Simulation summary

* Sr2P2Se6 [P21/c], (10-2) surface: r2SCAN surface energy 0.27 J/m²
* titanium aluminium carbide 312 MAX phase, (0001)-oriented surface: r2SCAN surface energy 2.12 J/m²
* VFe3Si2 [P-3m1, No. 164], (10-13)-oriented surface: r2SCAN surface energy 2.34 J/m²
* Zn3MnS4 [I-42m, No. 121], (110)-oriented surface: r2SCAN+rVV10 surface energy 0.71 J/m²
* AgBi5Nb4O18 [Cm, No. 8], (010)-oriented surface: r2SCAN+rVV10 surface energy 0.98 J/m²
* Rh8Pd [I4/mmm], (211) surface: r2SCAN surface energy 2.42 J/m²
* titanium tin carbide MAX phase [P63/mmc, No. 194], (10-12)-oriented surface: r2SCAN surface energy 1.83 J/m²
* ZnAlON [Pmn21, No. 31], (120)-oriented surface: r2SCAN surface energy 1.89 J/m²